Simulation summary

compound, space group, case, method, surface formation energy [J/m²]
Mn5Co2, C2/c, "(001) surface, 12.4 Å film", MACE-MPA-0 (machine-learned potential), 2.9
MgLaPd2Zn, I-4m2, "(100) surface, 6.0 Å film", PBEsol, 1.2